formula; space group; case; functional; remark; result
low-density a-InGaZnO₄ model with ρ = 4.75 g·cm⁻³; -; "In atom (bonded to 5 O; 2.63 Å from the defect) at interstitial H (charge -1; as H on metal; nearest metals Ga at 1.6 Å, In at 2.6 Å, Zn at 2.7 Å, In at 3.4 Å and Ga at 3.6 Å)"; r²SCAN; "not checked against measurements; a learned potential made the glass; usually not the lowest form at this charge; without the cell's charged background, about 0.2 eV higher per unit of positive charge; with the core hole its sign may differ"; "In 1s binding energy shift without final-state effects, relative to the In average in the defect-free film -0.13 eV; In 1s binding energy shift in the initial-state approximation, relative to the same atom without the defect -0.07 eV"
gaseous MoOCl(OMe); -; name: chloro(methoxo)oxomolybdenum; ωB97M-V//ωB97X-D3(BJ); -; "Mo 4d contribution to the hole orbital after ionisation without geometry relaxation 65 %; Cl 3p contribution to the hole orbital after ionisation without geometry relaxation 16 %; O 2p contribution to the hole orbital after ionisation without geometry relaxation 14 %; √⟨r²⟩ of the orbital emptied upon vertical ionization 1.6 Å"
clean (110) surface of molybdenum; -; "MoO2Cl2 adsorbed on a full inhibitor layer of ethanethiol (bound by EtSH → C2H5S* + ½ H2; 5.9 per nm²), less one molecule per cell,, lateral cell area: 1.54 nm²"; r2SCAN+rVV10; "it binds more strongly between the inhibitors; the adsorbed precursor is ionized, so this holds only at about one per cell"; "shortest distance from the molecule's O to an inhibitor's H 2.25 Å; height of the precursor Mo atom above the topmost heavy atom of the undisturbed layer 1.5 Å; Bader net charge of the adsorbate -0.71 e"
polar orthorhombic Hf₀.₅Zr₀.₅O₂ (space group 29) with cation-site Gd at 12.5% and compensating O vacancies on 3.12% of the O sublattice; -; (001)-oriented film, ε = 0% (biaxial), one Hf₁₄Zr₁₄Gd₄O₆₂ special quasirandom structure, monodomain, x1 along the long cell axis, x3 along P referenced to fluorite; LDA; not checked against measurements; "C44 73 GPa; C55 70 GPa; C66 100 GPa"
amorphous Al₂O₃ with 7.2 F atoms/nm²; -; "Al atom (in C2H6Al; bonded to 2 C, and to 2 F of the surface) of reacted AlMe3 (split into C2H6Al (on F) and CH3 (on Al)), surface coverage 0.90 nm⁻²"; HSE06 ΔSCF on r2SCAN+rVV10 geometries; "its lab check passed, but had no case like this; one small patch, and a learned potential made the glass; the surface is metastable, as it has a lower form; other products may be lower"; XPS chemical shift of Al 2p3/2 from the substrate component -0.33 eV
methyl-terminated amorphous SiO₂ with residual OH (2.8 Si-CH₃ and 1.4 OH per nm²), a model of SiOCH; -; "reaction O-H* + Ta(NtBu)(NMe2)3 → O-Ta(NHtBu)(NMe2)3* (Ta(NtBu)(NMe2)3 = (tert-butylimido)tris(dimethylamido)tantalum) at a full inhibitor layer of (dimethylamino)trimethylsilane (bound by SiMe3(NMe2) + H* → SiC3H9* + C2H7N; 0.7 per nm²), lateral cell area: 1.45 nm²"; r2SCAN+rVV10; "one patch of a glass that a learned potential made; the slab may have a lower form"; "Bader charge of the reacting O atom at the transition state -1.53 e; Bader charge of the reacting H atom at the transition state 0.55 e; Bader charge of the reacting Ta atom at the transition state 2.61 e; Bader charge of the reacting N atom at the transition state -1.37 e"
monoclinic zirconia; P2₁/c; point defect Mgᵢ, growth conditions chosen to minimise the dopant's formation energy, Mg chemical potential -0.53 eV referenced to the element; r2SCAN with HSE06 band edges + a polaron self-interaction correction; "a lower state may be missing; not checked against measurements"; E_f(q = +1, E_F = E_VBM) -1.23 eV
C at the coincidence interface of Rh(111) with N-terminated wurtzite AlN(000-1); -; most stable interstitial site, one solute atom per 0.75 nm², matched at 4:3 surface cells, rotated by 30°, AlN strained by -0.1% and -0.1%; r²SCAN; "not checked against measurements; an idealized interface, with no sites tried inside the AlN"; segregation energy relative to an interstitial site in bulk Rh (negative = favorable segregation) -0.43 eV
beta-silicon nitride; -; point defect O_N, -1 charged defects on the threefold-axis N site (2c), 1×10^20 per cm³, phonon scattering by free carriers not included; HSE06 (partly with r2SCAN force constants) + T-matrix and Boltzmann transport; "the same calculation in r2SCAN missed its lab check on dopants that give free carriers; this method makes the pure crystal's conductivity far too high"; "mean phonon-defect scattering rate τ⁻¹ at 2 THz from the mass perturbation V_M alone 0.00063 ns⁻¹; mean phonon-defect scattering rate τ⁻¹ at 3 THz from the mass perturbation V_M alone 0.0044 ns⁻¹; mean phonon-defect scattering rate τ⁻¹ at 4 THz from the mass perturbation V_M alone 0.0091 ns⁻¹; mean phonon-defect scattering rate τ⁻¹ at 6 THz from the mass perturbation V_M alone 0.072 ns⁻¹; mean phonon-defect scattering rate τ⁻¹ at 8 THz from the mass perturbation V_M alone 0.43 ns⁻¹; mean phonon-defect scattering rate τ⁻¹ at 12 THz from the mass perturbation V_M alone 4.3 ns⁻¹"
bare TiN(100); -; "reaction [CHO2]* + Ru(EtCp)2 → EtCp* + [CHO2]Ru(EtCp)* (Ru(EtCp)2 = bis(ethylcyclopentadienyl)ruthenium) at a full inhibitor layer of HCOOH (bound by HCOOH → CHO2* + ½ H2; 5.6 per nm²), 1.78 nm² cell"; optB88-vdW//r2SCAN+rVV10; "not checked against measurements; from a constrained structure, not a true saddle"; "TS energy relative to separated reactants 2.87 eV; activation barrier relative to the adsorbed state 3.87 eV"
reaction C6H6* → CHCHCHCHCHCH* on Cu(111); -; -; RPBE//rev-vdW-DF2; not checked against measurements; ΔE of reaction with adsorbates at infinite separation 2.53 eV
Ti on Mo's site beside O on S's site in free-standing monolayer 2H-MoS2; -; -; rev-vdW-DF2; not checked against measurements; binding energy of the complex (isolated defects minus complex) for neutral defects 0.48 eV
an isolated pair of neutral Li and Ta atoms; -; lowest electronic state found, spin-unrestricted; scalar-relativistic MP2; unlike r2SCAN's; "excess of α over β electrons at an interatomic distance of 0.4 Å 0.00; excess of α over β electrons at an interatomic distance of 1.6 Å 0.00"
HCl-mediated Al–N bond scission in aqueous [Al(OH)₃–NH₂]⁻ (cluster model for AlN in alkaline media); -; 3 extra explicit H2O, [preassociated etchant] = 1 M, via initial coordination of the entering group to the metal; ωB97M-V/SMD//B3LYP-D4; "this method missed its lab check; the metal has fewer neighbors than in many solids, so may react far more easily than its film; the metal may hold too few waters; ωB97M-V's barriers on metals are below measured ones"; "gas-phase electronic contribution to ΔG‡ at 25 °C 11.2 kJ/mol; implicit solvation contribution to the free energy barrier at 25 °C 33.9 kJ/mol; zero-point correction to the Gibbs free energy barrier at 25 °C -5.0 kJ/mol; thermal enthalpy correction to ΔG‡ (excluding ZPE) at 25 °C 0.1 kJ/mol; entropic barrier −TΔS‡ at 25 °C -0.7 kJ/mol"
amorphous Si₂N₂O surface model with NH₂, OH and NH groups at respective areal densities of 1.7, 3.4 and 3.4 nm⁻²; -; reaction N-H* + GeCl4 → N-GeCl3* + HCl, surface cell area 1.18 nm², p = 10 Pa; transition-state theory on HSE06-D3(BJ)//r2SCAN+rVV10; "not checked against measurements; its edge-sharing tetrahedra may be unusually reactive; one patch of a glass that a learned potential made; the slab has a lower form"; "E_a for desorption of the gaseous product (Arrhenius, 250 °C) 0.35 eV; log10[k_des(product) (s⁻¹)] at 250 °C 11.7"
the reaction CH3C* → CH2C* + H* on Sc/Si-terminated ScSi(010) (axes c < a < b); -; -; rev-vdW-DF2; this method missed its lab check; barrier height from the adsorbed reactant to the transition state 0.89 eV
vapor-phase elimination of atomic Cl from ScCl₂ to give ScCl; -; -; B2GP-PLYP-D3(BJ)//ωB97X-D3(BJ); "not checked against measurements; a ground state's spin is unsure"; bond dissociation energy at 0 K 4.96 eV
reaction Ru(acac)(CO)* → Ru(acac)* + CO* on Ru(0001); -; acac: acetylacetonate; RPBE//rev-vdW-DF2; this method puts whole depositions too far uphill; ΔE of reaction with adsorbates at infinite separation 0.00 eV
P-4m2 phase of Si₃Ge in which arsenic substitutes for 4.17% of the silicon atoms (1.5×10²¹ dopants per cm³); -; ordered alloy, periodic array of neutral dopants, site beside 2 Si and 2 Ge, at the undoped r2SCAN lattice, site symmetry mm2, no spin-orbit coupling; r²SCAN; "the same calculation in HSE06 missed its lab check; another form is close in energy, and other methods may prefer it; the sampled k-points may miss some valleys"; "E_F − E_VBM 1.068 eV; electron conductivity effective mass 0.479 m₀; bare plasma energy 2.08 eV"
the reaction CH2CO* → CHCO* + H* on Rh(111); -; -; r2SCAN+rVV10//rev-vdW-DF2; "the same calculation in rev-vdW-DF2 missed its lab check; the slab's lower magnetic state isn't used"; "barrier height from the adsorbed reactant to the transition state 0.56 eV; E_TS relative to the gas-phase reactant -1.52 eV"
HfO₂ (amorphous, bare surface); -; "MoCl5 adsorbed on a full inhibitor layer of aniline (bound by aniline → C6H6N* + H*; 1.7 per nm²), less one molecule per cell,, lateral cell area: 1.19 nm²"; transition-state theory on r2SCAN+rVV10; "not checked against measurements; one patch of a glass that a learned potential made; the reference layer relaxed to a lower form; with estimated vibrations"; "activation energy of non-dissociative desorption at 400 °C (Arrhenius) 3.17 eV; base-10 logarithm of the Arrhenius A factor for non-dissociative desorption in s⁻¹ at 400 °C 16.8; log10 k_des (k_des in s⁻¹) for desorption of the intact molecule at 250 °C -13.8; log10 k_des (k_des in s⁻¹) for desorption of the intact molecule at 400 °C -7.0; log10 k_des (k_des in s⁻¹) for desorption of the intact molecule at 550 °C -2.7"
wurtzite GaN co-doped with Mg (4.17% of cation sites) and Ti (4.17% of cation sites); -; no applied stress, one SQS realization with cell contents Ga₄₄Mg₂Ti₂N₄₈, uniformly poled (one domain); r2SCAN+rVV10; not checked against measurements; "C11 348 GPa; C12 136 GPa; C13 102 GPa; C33 375 GPa; C44 92 GPa"
fragmentation of a free Sn(NH₂) molecule into Sn⁺ + NH₂⁻ by inelastic electron scattering; -; -; PBE0-D3(BJ)//ωB97X-D3(BJ); not checked against measurements; reaction threshold energy from thermochemistry at 0 K 9.59 eV
cubic boron arsenide; F4̄3m; point defect Cᵢ, charge state +1, 1 unpaired electron, free-carrier scattering neglected, defect concentration 1 × 10²⁰ cm⁻³; HSE06 (partly with r2SCAN force constants) + T-matrix and Boltzmann transport; "the same calculation in r2SCAN missed its lab check on dopants that give free carriers; leaves out scattering by the defect's spin or reorientation; from a small supercell, whose images affect the defect strongly"; κ_lat at 300 K with defect-induced IFC changes alone (defect mass set to zero) 166 W/mK